Calculated properties

GaAlNP [P3m1], uniaxially strained by +3% along [0001]
functional: GGA-PBEsol
average lateral strain: -0.585 %